First-principles data

r2SCAN + one-dimensional multiphonon theory with HSE06 coupling run on 4H-SiC (P63mc), vanadium (V, which isn't a vacancy) on Si's site next to a vacancy of Si, on the hexagonal site of Si and the quasi-cubic site of Si, net spin 1 μB at charge 0 and 2 μB at charge -1 (remark: the same atoms are lower as another defect; the spin is unsure; may be a broken-symmetry spin state; other routes probably dominate; such values missed their lab check badly, and real capture can be far faster) finished: direct multiphonon capture cross-section at 300 K (electron capture at charge 0) = 3.4e-24 cm², direct multiphonon capture cross-section at 300 K (hole capture at charge -1) = 2e-18 cm²
hybrid DFT (HSE06) run on substitutional chlorine impurity (Cl_O) in amorphous In-Ga-Zn-O of composition In:Ga:Zn = 5:1:6, at an O site with original bond lengths of 1.94, 1.97 and 2.03 Å (Zn–O) and 2.10 Å (In–O) (remark: a learned potential made the glass; not checked against measurements; one site in one model; includes a lasting rearrangement of the glass) finished: reaction energy of filling the O vacancy (negative if favourable) (from ½Cl2, charge +2 when empty and +1 when filled, Fermi level at the conduction band minimum) = -1.54 eV